Simulation summary

We ran rev-vdW-DF2 on BH2(ad) on a Rh(211) slab preloaded with 1.7 acac ligands per nm² (1.78 nm² cell, acac: acetylacetonate) (remark: an adsorbed state may be short-lived) and found that its shortest bond from adsorbate B to surface Rh is 2.10 Å, its shortest bond from adsorbate H to surface Rh is 1.91 Å and its longest B-H bond length within the adsorbate is 1.39 Å.